Relaxed structures from a DFT study of interstitial N at the coincidence interface of C54 TiSi2(001) with N-terminated TiN(111)

They can include metastable forms and reference structures, such as a clean host or a free molecule. Learned potentials proposed many of the starting structures, and made any amorphous part.

A periodic cell (N77Si80Ti97), relaxed in r2SCAN with the first 59 atoms held:
254
Lattice="11.873 4.1324 0 2.3153 12.3972 0 0.3063 0.0938 21.0042" pbc="T T T"
Ti 1.578 0.713 17.341
Ti 7.681 5.336 17.333
Ti 9.275 7.725 17.336
Ti 6.421 7.929 17.324
Ti 3.5 8.15 17.324
Ti 5.175 10.5 17.3
Ti 6.746 12.921 17.267
Ti 6.043 2.951 17.36
Ti 3.167 3.127 17.389
Ti 10.599 5.1 17.385
Ti 4.798 5.538 17.368
Ti 1.856 5.755 17.435
Ti 12.162 7.48 17.368
Ti 10.864 10.109 17.398
Ti 7.993 10.312 17.367
Ti 2.295 10.737 17.427
Ti 12.488 12.507 17.434
Ti 9.603 12.75 17.401
Ti 11.27 15.127 17.386
N 4.554 2.164 18.408
N 10.671 6.753 18.432
N 7.794 7.007 18.414
N 2.052 7.411 18.446
N 1.678 2.338 18.463
N 6.182 4.607 18.523
N 6.521 9.55 18.486
N 5.36 12.186 18.52
N 9.073 4.479 18.644
N 9.327 9.389 18.632
N 3.772 9.729 18.599
N 10.901 11.841 18.568
N 8.017 12.063 18.587
N 9.78 14.42 18.577
N 14.333 16.489 18.624
N 12.162 9.112 18.674
N 12.675 14.261 18.685
N 3.288 4.793 19.037
N 4.884 7.175 19.005
Ti 4.228 11.303 19.947
Si 6.691 12.444 19.869
Si 4.202 8.616 19.964
Ti 9.151 11.1 19.983
Si 9.044 5.598 20.117
Ti 6.818 7.095 20.14
Ti 11.35 15.359 20.13
Si 1.913 1.937 20.195
Ti 4.386 2.995 20.168
Si 6.701 4.378 20.225
Si 4.327 5.831 20.167
Ti 11.506 7.205 20.189
Si 9.211 8.439 20.199
Si 6.61 9.917 20.213
Si 9.079 14.273 20.209
Si 11.72 4.642 20.271
Ti 1.909 7.104 20.342
Si 11.635 9.757 20.302
Si 11.436 12.152 20.262
Si 13.279 13.705 20.264
Si 2.072 4.324 20.4
Ti 2.78 9.061 1.194
Si 7.542 11.83 1.221
Ti 5.226 13.254 1.177
Ti 5.217 4.989 1.303
Ti 9.963 4.952 1.279
Si 5.179 7.711 1.293
Ti 7.577 9.069 1.254
Si 9.966 10.441 1.345
Si 5.199 10.58 1.265
Si 2.748 11.777 1.261
Ti 9.925 13.201 1.27
Si 12.325 14.675 1.331
Si 5.261 2.248 1.409
Si 0.542 2.277 1.406
Si 7.533 3.545 1.367
Si 2.877 3.593 1.403
Si 2.916 6.321 1.366
Si 7.668 6.368 1.371
Si 9.927 7.665 1.38
Ti 12.385 9.095 1.455
Si 12.267 11.766 1.501
Ti 0.427 0.811 3.426
Si 2.836 2.205 3.438
Si 2.771 7.701 3.429
Ti 5.184 9.122 3.386
Si 2.836 10.487 3.385
Si 7.586 10.511 3.373
Si 5.09 11.879 3.369
Si 5.123 3.57 3.508
Si 9.854 3.576 3.465
Ti 2.8 4.975 3.527
Ti 7.541 4.957 3.507
Si 5.224 6.397 3.471
Si 9.948 6.361 3.472
Si 7.535 7.691 3.463
Si 12.243 7.682 3.524
Ti 9.942 9.087 3.495
Si 9.898 11.805 3.482
Ti 7.493 13.223 3.49
Ti 12.265 13.258 3.483
Si 9.906 14.622 3.493
Si 12.351 10.509 3.579
Si 11.05 5.51 5.53
Si 6.402 8.479 5.541
Si 1.769 8.597 5.508
Si 3.978 9.817 5.489
Si 8.704 9.863 5.544
Ti 6.351 11.241 5.48
Si 3.979 12.615 5.518
Si 3.9 1.572 5.646
Ti 1.564 2.885 5.619
Si 8.757 4.265 5.632
Si 6.282 5.612 5.629
Ti 3.994 7.115 5.641
Si 11.162 8.533 5.641
Si 8.757 12.588 5.615
Ti 13.46 15.273 5.555
Ti 6.337 2.92 5.708
Si 3.955 4.321 5.708
Si 1.507 5.499 5.651
Ti 8.755 7.026 5.671
Ti 11.126 11.136 5.724
Si 11.055 13.881 5.658
Si 1.709 7.235 7.435
Si 10.835 6.987 7.457
Si 11.166 4.151 7.647
Si 8.342 8.609 7.6
Si 6.287 9.932 7.583
Ti 3.95 11.209 7.583
Ti 6.326 7.064 7.711
Si 6.363 12.558 7.736
Si 4.604 2.979 7.79
Si 2.132 3.968 7.836
Si 3.806 5.923 7.813
Ti 8.604 11.139 7.757
Si 11.007 12.589 7.786
Si 8.809 13.792 7.847
Si 13.429 14.042 7.844
Ti 11.1 15.272 7.823
Si 1.257 1.646 7.914
Si 6.574 4.443 7.898
Si 8.712 5.543 7.859
Si 4.318 8.641 7.853
Si 11.44 10.213 8.279
N 4.84 12.962 8.652
Si 8.089 7.048 9.542
Si 9.612 9.299 9.487
Si 3.247 9.767 9.578
Ti 1.906 5.778 9.829
Ti 10.598 5.098 9.903
Ti 12.146 7.544 9.855
Si 5.751 8.197 9.862
Si 7.462 10.799 9.911
Ti 12.579 12.545 9.892
Ti 6.121 2.904 10.014
Ti 3.21 3.036 9.991
Ti 4.991 5.519 9.991
Si 4.03 12.116 10.014
Ti 9.679 12.639 10.009
Si 11.355 15.147 10.272
N 6.563 9.526 10.82
N 3.36 4.812 11.016
N 2.551 12.441 10.993
N 4.605 2.194 11.13
N 1.716 2.453 11.13
N 10.75 6.73 11.074
N 5.01 7.223 11.129
N 2.016 7.408 11.082
N 12.356 9.129 11.116
N 8.122 11.894 11.145
N 9.173 4.283 11.189
N 6.244 4.562 11.171
N 7.872 6.965 11.238
N 9.423 9.364 11.215
N 11.04 11.812 11.175
N 5.215 12.131 11.248
N 12.564 14.186 11.2
N 9.858 14.384 11.157
N 3.621 9.786 11.284
Ti 3.098 1.469 12.316
Ti 1.882 4.117 12.346
Ti 12.171 5.831 12.333
Ti 9.296 6.01 12.301
Ti 3.372 6.489 12.257
Ti 10.863 8.388 12.292
Ti 2.11 9.024 12.343
Ti 12.355 10.794 12.291
Ti 8.227 13.64 12.338
Ti 7.557 3.674 12.406
Ti 4.686 3.896 12.401
Ti 6.359 6.205 12.39
Ti 7.953 8.625 12.374
Ti 4.996 8.849 12.411
Ti 9.574 11.014 12.385
Ti 6.612 11.285 12.394
Ti 3.732 11.442 12.493
Ti 11.114 13.413 12.475
Ti 12.855 15.792 12.454
N 1.589 0.753 13.641
N 6.076 2.921 13.619
N 3.19 3.143 13.623
N 10.621 5.093 13.605
N 7.736 5.307 13.626
N 4.799 5.543 13.609
N 1.924 5.764 13.607
N 12.215 7.502 13.594
N 9.327 7.693 13.59
N 6.426 7.912 13.598
N 3.521 8.118 13.604
N 10.921 10.075 13.629
N 8.031 10.297 13.595
N 5.151 10.507 13.63
N 12.514 12.463 13.641
N 9.627 12.7 13.642
N 6.756 12.925 13.614
N 2.266 10.696 13.675
N 11.295 15.102 13.67
Ti 4.573 2.216 14.847
Ti 7.789 6.966 14.841
Ti 4.93 7.178 14.841
Ti 8.158 11.952 14.84
Ti 5.252 12.18 14.846
Ti 1.685 2.429 14.87
Ti 11.94 4.149 14.919
Ti 9.092 4.371 14.876
Ti 6.192 4.582 14.916
Ti 3.318 4.819 14.895
Ti 10.685 6.75 14.855
Ti 2.04 7.389 14.911
Ti 12.297 9.155 14.872
Ti 9.415 9.378 14.855
Ti 6.531 9.57 14.861
Ti 3.643 9.808 14.879
Ti 11.031 11.76 14.934
Ti 12.668 14.149 14.913
Ti 9.78 14.38 14.892
N 3.065 1.488 16.078
N 7.583 3.646 16.123
N 4.673 3.875 16.125
N 1.804 4.096 16.131
N 12.074 5.819 16.113
N 9.195 6.041 16.118
N 6.28 6.247 16.112
N 3.408 6.464 16.147
N 10.795 8.447 16.107
N 7.901 8.643 16.082
N 5.028 8.835 16.079
N 9.507 11.049 16.148
N 6.649 11.243 16.057
N 3.772 11.455 16.132
N 8.266 13.665 16.083
N 2.138 9.066 16.156
N 12.402 10.819 16.165
N 11.136 13.444 16.157
N 12.777 15.815 16.155

A slab (N77Si80Ti97), relaxed in r2SCAN with the first 59 atoms held:
254
Lattice="11.873 4.1324 0 2.3153 12.3972 0 0 0 33.91" pbc="T T F"
Ti 6.746 12.921 12.448
Ti 1.578 0.713 12.522
Ti 6.043 2.951 12.542
Ti 7.681 5.336 12.515
Ti 4.798 5.538 12.549
Ti 12.162 7.48 12.549
Ti 9.275 7.725 12.517
Ti 6.421 7.929 12.505
Ti 3.5 8.15 12.505
Ti 7.993 10.312 12.549
Ti 5.175 10.5 12.481
Ti 3.167 3.127 12.57
Ti 10.599 5.1 12.567
Ti 1.856 5.755 12.616
Ti 10.864 10.109 12.579
Ti 2.295 10.737 12.608
Ti 12.488 12.507 12.615
Ti 9.603 12.75 12.583
Ti 11.27 15.127 12.567
N 4.554 2.164 13.589
N 1.678 2.338 13.645
N 10.671 6.753 13.614
N 7.794 7.007 13.595
N 2.052 7.411 13.627
N 6.182 4.607 13.705
N 6.521 9.55 13.667
N 10.901 11.841 13.749
N 5.36 12.186 13.702
N 9.073 4.479 13.825
N 9.327 9.389 13.814
N 3.772 9.729 13.78
N 8.017 12.063 13.768
N 2.46 12.357 13.805
N 9.78 14.42 13.758
N 12.162 9.112 13.855
N 12.675 14.261 13.866
N 3.288 4.793 14.218
N 4.884 7.175 14.187
Si 6.691 12.444 15.05
Si 4.202 8.616 15.145
Ti 4.228 11.303 15.128
Ti 9.151 11.1 15.164
Ti 4.386 2.995 15.349
Si 9.044 5.598 15.298
Si 4.327 5.831 15.348
Ti 6.818 7.095 15.321
Ti 11.35 15.359 15.311
Si 1.913 1.937 15.376
Si 6.701 4.378 15.406
Ti 11.506 7.205 15.37
Si 9.211 8.439 15.38
Si 6.61 9.917 15.395
Si 11.436 12.152 15.444
Si 13.279 13.705 15.445
Si 9.079 14.273 15.39
Si 11.72 4.642 15.452
Ti 1.909 7.104 15.523
Si 11.635 9.757 15.483
Si 2.072 4.324 15.581
N 0.057 0.026 6.519
N 4.558 2.206 6.512
N 1.672 2.425 6.52
N 9.057 4.37 6.523
N 6.173 4.591 6.523
N 3.288 4.813 6.53
N 10.67 6.77 6.522
N 7.788 6.981 6.512
N 4.9 7.196 6.518
N 2.019 7.417 6.542
N 12.283 9.168 6.538
N 9.409 9.379 6.518
N 6.522 9.592 6.503
N 3.632 9.807 6.517
N 11.026 11.769 6.539
N 8.145 11.99 6.509
N 5.254 12.208 6.5
N 12.634 14.158 6.536
N 9.763 14.379 6.526
Ti 3.053 1.476 7.331
Ti 12.047 5.822 7.35
Ti 9.166 6.039 7.343
Ti 6.284 6.261 7.342
Ti 7.902 8.651 7.332
Ti 5.017 8.867 7.333
Ti 9.516 11.044 7.348
Ti 6.636 11.263 7.318
Ti 3.754 11.476 7.332
Ti 8.251 13.658 7.337
Ti 7.55 3.651 7.351
Ti 4.666 3.869 7.351
Ti 1.787 4.086 7.361
Ti 3.4 6.478 7.363
Ti 10.783 8.431 7.354
Ti 2.137 9.083 7.37
Ti 12.395 10.827 7.383
Ti 11.133 13.433 7.368
Ti 12.748 15.825 7.355
N 1.559 0.751 8.874
N 6.064 2.924 8.876
N 3.172 3.153 8.881
N 10.56 5.099 8.886
N 7.686 5.311 8.88
N 4.786 5.532 8.894
N 1.904 5.752 8.906
N 12.167 7.501 8.886
N 9.288 7.712 8.881
N 6.401 7.917 8.867
N 3.519 8.138 8.885
N 10.9 10.107 8.91
N 8.028 10.32 8.868
N 5.136 10.54 8.858
N 2.256 10.748 8.89
N 12.513 12.495 8.912
N 9.646 12.714 8.892
N 6.759 12.938 8.865
N 11.266 15.103 8.901
Ti 4.561 2.233 10.02
Ti 1.672 2.424 10.042
Ti 9.067 4.372 10.035
Ti 10.676 6.762 10.037
Ti 7.778 6.968 10.023
Ti 4.897 7.191 10.023
Ti 9.405 9.376 10.03
Ti 6.517 9.589 10.016
Ti 3.638 9.8 10.036
Ti 8.146 11.988 10.008
Ti 5.249 12.2 9.986
Ti 9.764 14.391 10.037
Ti 6.174 4.596 10.07
Ti 3.294 4.816 10.069
Ti 2.022 7.402 10.095
Ti 12.289 9.165 10.065
Ti 11.026 11.773 10.091
Ti 2.378 12.409 10.06
Ti 12.65 14.152 10.068
N 6.644 11.252 11.228
N 3.058 1.486 11.259
N 7.57 3.651 11.299
N 4.665 3.881 11.309
N 1.793 4.09 11.32
N 12.067 5.813 11.29
N 9.186 6.041 11.294
N 6.273 6.252 11.291
N 3.397 6.466 11.327
N 10.784 8.451 11.298
N 7.893 8.651 11.267
N 5.026 8.847 11.256
N 2.135 9.08 11.327
N 9.499 11.059 11.322
N 3.772 11.46 11.295
N 11.129 13.45 11.332
N 8.259 13.67 11.264
N 12.772 15.82 11.328
N 12.388 10.828 11.353
Ti 3.095 9.141 17.373
Ti 7.9 9.155 17.424
Si 3.062 11.853 17.444
Si 7.864 11.908 17.404
Ti 5.543 13.34 17.393
Ti 10.285 5.036 17.456
Ti 5.526 5.074 17.511
Si 3.233 6.415 17.539
Si 5.498 7.812 17.498
Si 10.288 10.532 17.52
Si 5.515 10.652 17.456
Ti 10.244 13.293 17.453
Si 12.647 14.765 17.52
Si 5.581 2.334 17.592
Si 0.866 2.356 17.599
Si 3.186 3.644 17.589
Si 7.85 3.636 17.56
Si 7.987 6.451 17.553
Si 10.259 7.739 17.562
Ti 12.714 9.174 17.669
Si 12.584 11.845 17.7
Si 7.968 10.564 19.54
Ti 0.793 0.863 19.612
Si 10.184 3.677 19.64
Si 10.336 6.422 19.641
Si 3.175 7.777 19.627
Si 7.883 7.786 19.622
Ti 5.535 9.219 19.618
Si 3.193 10.547 19.571
Si 5.455 11.932 19.566
Si 3.204 2.286 19.742
Si 5.445 3.63 19.713
Ti 3.182 5.047 19.667
Ti 7.878 5.056 19.705
Si 5.538 6.515 19.677
Ti 10.326 9.164 19.651
Si 10.26 11.894 19.65
Ti 7.847 13.279 19.651
Ti 12.624 13.349 19.679
Si 10.236 14.705 19.686
Si 0.829 3.574 19.755
Si 12.751 10.59 19.794
Ti 6.785 11.209 21.647
Si 11.402 5.502 21.711
Si 2.137 8.638 21.659
Si 11.552 8.598 21.737
Si 4.26 12.558 21.711
Ti 13.768 15.331 21.704
Si 9.088 4.396 21.846
Si 6.635 5.825 21.818
Ti 9.109 7.104 21.769
Si 6.811 8.571 21.758
Si 9.115 9.838 21.761
Si 4.347 9.988 21.79
Si 9.085 12.598 21.786
Si 6.513 13.719 21.836
Ti 6.681 3.019 21.881
Si 4.375 4.589 21.888
Si 2.017 5.432 21.854
Ti 11.487 11.256 21.905
Si 11.389 13.989 21.851
Ti 4.328 7.219 21.968
Ti 1.936 2.856 22.07
Si 4.404 2.872 23.543
Si 11.16 7.015 23.534
Si 1.8 7.145 23.486
Si 9.193 13.786 23.84
Si 6.777 4.695 23.894
Si 9.137 8.563 23.873
Si 1.911 9.83 23.853
Si 7.088 9.93 23.879
Ti 5.269 11.954 23.913
Si 11.51 4.026 23.95
Si 8.982 5.728 23.978
Ti 6.77 7.306 23.98
Si 4.867 9.115 23.983
Si 11.665 9.767 23.975
Ti 9.349 11.21 23.972
Ti 11.328 15.41 24.018
Ti 2.846 4.846 24.249
Si 11.548 12.778 24.151
Si 1.198 2.835 24.912
Si 5.05 5.664 25.448
Ti 3.244 7.777 25.404
Ti 5.965 3.025 25.64
Si 3.66 10.298 25.587
Si 7.435 12.656 25.57
Ti 10.826 8.34 25.836
Si 3.424 12.722 25.755
Ti 10.446 5.107 25.997
Ti 7.592 5.606 26.128
Si 8.16 8.191 26.052
Ti 13.012 14.579 26.149
Ti 10.03 13.28 26.184
Si 8.424 10.574 26.433
Si 10.795 10.745 26.374
Si 12.681 12.134 26.427
Si 8.552 3.35 26.613
N 8.181 13.83 26.674
Si 9.457 6.899 27.441

A slab (N77Si80Ti97), relaxed in r2SCAN with the first 59 atoms held:
254
Lattice="11.873 4.1324 0 2.3153 12.3972 0 0 0 33.91" pbc="T T F"
Ti 6.746 12.921 12.448
Ti 1.578 0.713 12.522
Ti 6.043 2.951 12.542
Ti 7.681 5.336 12.515
Ti 4.798 5.538 12.549
Ti 12.162 7.48 12.549
Ti 9.275 7.725 12.517
Ti 6.421 7.929 12.505
Ti 3.5 8.15 12.505
Ti 7.993 10.312 12.549
Ti 5.175 10.5 12.481
Ti 3.167 3.127 12.57
Ti 10.599 5.1 12.567
Ti 1.856 5.755 12.616
Ti 10.864 10.109 12.579
Ti 2.295 10.737 12.608
Ti 12.488 12.507 12.615
Ti 9.603 12.75 12.583
Ti 11.27 15.127 12.567
N 4.554 2.164 13.589
N 1.678 2.338 13.645
N 10.671 6.753 13.614
N 7.794 7.007 13.595
N 2.052 7.411 13.627
N 6.182 4.607 13.705
N 6.521 9.55 13.667
N 10.901 11.841 13.749
N 5.36 12.186 13.702
N 9.073 4.479 13.825
N 9.327 9.389 13.814
N 3.772 9.729 13.78
N 8.017 12.063 13.768
N 2.46 12.357 13.805
N 9.78 14.42 13.758
N 12.162 9.112 13.855
N 12.675 14.261 13.866
N 3.288 4.793 14.218
N 4.884 7.175 14.187
Si 6.691 12.444 15.05
Si 4.202 8.616 15.145
Ti 4.228 11.303 15.128
Ti 9.151 11.1 15.164
Ti 4.386 2.995 15.349
Si 9.044 5.598 15.298
Si 4.327 5.831 15.348
Ti 6.818 7.095 15.321
Ti 11.35 15.359 15.311
Si 1.913 1.937 15.376
Si 6.701 4.378 15.406
Ti 11.506 7.205 15.37
Si 9.211 8.439 15.38
Si 6.61 9.917 15.395
Si 11.436 12.152 15.444
Si 13.279 13.705 15.445
Si 9.079 14.273 15.39
Si 11.72 4.642 15.452
Ti 1.909 7.104 15.523
Si 11.635 9.757 15.483
Si 2.072 4.324 15.581
N 0.057 0.026 6.519
N 4.558 2.206 6.512
N 1.672 2.425 6.52
N 9.057 4.37 6.523
N 6.173 4.591 6.523
N 3.288 4.813 6.53
N 10.67 6.77 6.522
N 7.788 6.982 6.512
N 4.901 7.196 6.518
N 2.02 7.417 6.542
N 12.283 9.168 6.538
N 9.409 9.379 6.518
N 6.522 9.592 6.503
N 3.632 9.807 6.517
N 11.026 11.769 6.539
N 8.146 11.99 6.509
N 5.254 12.208 6.5
N 12.634 14.158 6.536
N 9.763 14.379 6.526
Ti 3.053 1.476 7.331
Ti 12.047 5.822 7.35
Ti 9.166 6.039 7.343
Ti 6.284 6.261 7.342
Ti 7.902 8.651 7.332
Ti 5.017 8.867 7.332
Ti 9.516 11.044 7.348
Ti 6.636 11.263 7.318
Ti 3.754 11.476 7.332
Ti 8.251 13.658 7.337
Ti 7.55 3.651 7.351
Ti 4.667 3.869 7.351
Ti 1.787 4.086 7.361
Ti 3.4 6.478 7.363
Ti 10.783 8.431 7.354
Ti 2.137 9.083 7.37
Ti 12.396 10.827 7.383
Ti 11.133 13.433 7.368
Ti 12.748 15.825 7.355
N 1.56 0.751 8.874
N 6.064 2.924 8.876
N 3.172 3.152 8.881
N 10.56 5.099 8.886
N 7.687 5.311 8.88
N 4.787 5.532 8.894
N 1.905 5.752 8.906
N 12.167 7.501 8.886
N 9.288 7.712 8.881
N 6.401 7.917 8.867
N 3.519 8.138 8.885
N 10.9 10.107 8.911
N 8.028 10.32 8.868
N 5.136 10.54 8.858
N 2.256 10.748 8.89
N 12.513 12.495 8.912
N 9.646 12.714 8.892
N 6.759 12.938 8.865
N 11.266 15.103 8.9
Ti 4.561 2.233 10.019
Ti 1.671 2.424 10.043
Ti 9.066 4.371 10.035
Ti 10.676 6.762 10.038
Ti 7.778 6.968 10.023
Ti 4.897 7.191 10.023
Ti 9.405 9.376 10.03
Ti 6.518 9.589 10.017
Ti 3.638 9.8 10.035
Ti 8.146 11.988 10.008
Ti 5.249 12.2 9.986
Ti 9.764 14.391 10.037
Ti 6.174 4.596 10.07
Ti 3.294 4.815 10.069
Ti 2.022 7.401 10.095
Ti 12.288 9.165 10.065
Ti 11.026 11.773 10.091
Ti 2.378 12.409 10.06
Ti 12.65 14.153 10.068
N 6.644 11.252 11.228
N 3.058 1.486 11.259
N 7.57 3.651 11.299
N 4.665 3.881 11.309
N 1.793 4.09 11.32
N 12.067 5.813 11.29
N 9.186 6.041 11.294
N 6.273 6.252 11.291
N 3.397 6.466 11.327
N 10.784 8.451 11.299
N 7.893 8.651 11.267
N 5.026 8.847 11.256
N 2.135 9.08 11.327
N 9.499 11.059 11.322
N 3.772 11.46 11.294
N 11.13 13.45 11.332
N 8.259 13.67 11.264
N 12.772 15.82 11.328
N 12.388 10.828 11.353
Ti 3.098 9.145 17.363
Ti 7.899 9.161 17.438
Si 3.071 11.868 17.447
Si 7.863 11.901 17.415
Ti 5.544 13.335 17.412
Ti 10.282 5.038 17.452
Ti 5.527 5.073 17.511
Si 3.232 6.411 17.531
Si 5.502 7.808 17.481
Si 10.283 10.536 17.524
Si 5.522 10.664 17.468
Ti 10.242 13.297 17.458
Si 12.648 14.773 17.512
Si 0.862 2.342 17.608
Si 5.582 2.338 17.593
Si 3.186 3.641 17.589
Si 7.851 3.644 17.561
Si 7.986 6.452 17.555
Si 10.26 7.739 17.561
Ti 12.715 9.171 17.662
Si 12.582 11.843 17.691
Si 3.186 10.556 19.542
Ti 0.821 0.857 19.642
Si 10.19 3.679 19.636
Si 10.344 6.418 19.64
Si 3.187 7.779 19.598
Si 7.886 7.785 19.63
Ti 5.54 9.199 19.598
Ti 10.316 9.169 19.646
Si 7.932 10.576 19.589
Si 5.452 11.926 19.625
Si 3.205 2.283 19.741
Si 0.838 3.577 19.742
Si 5.46 3.634 19.716
Ti 3.191 5.054 19.657
Ti 7.892 5.057 19.716
Si 5.55 6.507 19.68
Si 10.242 11.899 19.655
Ti 7.855 13.285 19.652
Ti 12.612 13.353 19.658
Si 10.227 14.719 19.692
Si 12.753 10.595 19.775
Si 2.124 8.624 21.605
Si 11.378 5.485 21.688
Si 11.586 8.636 21.706
Si 9.097 9.854 21.744
Si 4.308 9.957 21.687
Ti 13.769 15.33 21.701
Si 2.024 5.46 21.844
Si 6.646 5.816 21.837
Ti 9.118 7.114 21.772
Si 6.798 8.566 21.766
Ti 6.725 11.221 21.763
Si 9.068 12.607 21.795
Si 6.546 13.765 21.806
Si 11.389 14.019 21.839
Ti 6.672 3.015 21.922
Si 9.108 4.402 21.868
Si 4.361 4.576 21.872
Ti 11.5 11.256 21.884
Si 4.278 12.483 21.857
Ti 1.927 2.857 22.018
Ti 4.328 7.202 21.962
Si 11.292 7.077 23.428
Si 4.327 2.898 23.543
Si 1.816 7.18 23.469
Si 4.978 9.182 23.844
Si 2.053 9.776 23.811
Si 6.863 4.704 23.91
Si 9.241 8.555 23.878
Si 7.213 9.941 23.93
Ti 9.452 11.189 23.919
Si 9.271 13.761 23.881
Si 9.078 5.755 24.007
Ti 6.838 7.324 24.023
Si 11.713 9.7 24.006
Si 11.62 12.802 24.036
Ti 11.436 15.412 24.03
Si 14.119 16.279 24.092
Ti 5.4 12.891 24.178
Ti 2.884 4.984 24.274
Si 1.675 2.764 24.756
Ti 3.359 7.892 25.31
Ti 5.98 3.033 25.487
Si 5.136 5.677 25.458
Si 3.755 10.501 25.468
Si 7.71 12.828 25.602
Ti 11.123 7.927 25.921
Si 1.19 0.629 25.981
N 0.442 2.287 26.08
Ti 10.505 5.071 26.07
Si 8.335 8.242 26.067
Ti 10.297 13.092 26.141
Ti 13.034 14.46 26.104
Ti 7.68 5.585 26.151
Si 10.957 10.493 26.327
Si 12.782 11.998 26.339
Si 8.592 10.741 26.424
Si 8.474 3.203 26.614
Si 9.425 6.864 27.544
